Computed values

According to r²SCAN, YSc2Hf3C3N3 (Cm) has an average nearest-neighbor distance around N (CN = 6) of 2.328 Å and an average nearest-neighbor distance around C (CN = 6) of 2.327 Å.
According to r²SCAN, monoclinic As2GaIn4N3 (C2/m) has an average nearest-neighbor distance around N (CN = 6) of 2.395 Å and an average nearest-neighbor distance around As (CN = 6) of 2.875 Å.
At the r²SCAN level, monoclinic C3NZr6 (C2) shows an average nearest-neighbor distance around N (CN = 6) of 2.309 Å and an average nearest-neighbor distance around C (CN = 6) of 2.317 Å.
At the r²SCAN level, monoclinic C3HfNTa4 (Cm) shows an average nearest-neighbor distance around N (CN = 6) of 2.230 Å and an average nearest-neighbor distance around C (CN = 6) of 2.213 Å.
At the r²SCAN level, monoclinic HfMg2NP3Ti (C2/m) shows an average nearest-neighbor distance around N (CN = 6) of 2.611 Å and an average nearest-neighbor distance around P (CN = 6) of 2.552 Å.
According to r²SCAN, Zr4Zn2ON (Amm2) has an average nearest-neighbor distance around N (CN = 6) of 2.255 Å.
According to r²SCAN, Ti6In6P2N (C2/m) has an average nearest-neighbor distance around N (CN = 6) of 2.107 Å and an average nearest-neighbor distance around P (CN = 6) of 2.382 Å.
According to GGA-PBEsol, monoclinic CrMo2N6Nb3 (C2/m) (remark: not the ground state; doubtful) has an average nearest-neighbor distance around N (CN = 6) of 2.166 Å.
At the GGA-PBEsol level, monoclinic CHf4NZr4 (C2/m) shows an average nearest-neighbor distance around N (CN = 6) of 2.245 Å and an average nearest-neighbor distance around C (CN = 6) of 2.249 Å.